Simulation summary

rutile (titanium(IV) oxide), F-on-O substitution, charge 0, spin 1/2, about Cs symmetry, nucleus: Ti with 6 O at 1.91 to 2.03 Å, 3.54 Å from the atom with the most spin / DD-PBE0 on HSE06 geometries (remark: not checked against measurements) / ⁴⁷Ti quadrupolar coupling constant -15.1 MHz
thermal ALD of Rh on Rh(111) from Rh(CH2CHCHCH2)Cp, then CH3OH, doses: 10 Pa for 2 s then 100 Pa for 10 s, with 5 s purges / a mean-field microkinetic model on rev-vdW-DF2 (worse than guessing on published processes) (remark: this model missed its lab check; the precursor already loosens a ligand as it lands; the model has no sink for the precursor's carbon, so any that stays limits growth; no growth of Rh, with solid C favoured; that may be false, as this functional puts deposition too far uphill; not yet steady) / net Rh growth per cycle at 400 °C 0.0085 atoms/nm²
tetragonal tungsten silicide [I4/mmm], (001) surface, outer planes as cut: Si/W/Si/Si at depths of 0.0/1.3/2.6/3.9 Å, axes: 3.2 × 3.2 × 7.9 Å / optB88-vdW//rev-vdW-DF2 (remark: not checked against measurements) / WF 4.71 eV; vs measured: WSi2 (I4/mmm): work function = 4.7 eV (300 K)
the gas-phase reaction GaBr3(OH2) → GaBr3 + H2O / PBE0-D3(BJ) / Ga-O bond length to the leaving ligand in the reactant 2.095 Å / sum of Wiberg-Mayer bond orders to the leaving ligand 0.32 / inverse compliance constant of the breaking bond 75 N/m / Bader fragment charge of the leaving ligand before dissociation 0.07 e / electronic dissociation energy to frozen fragments 92 kJ mol⁻¹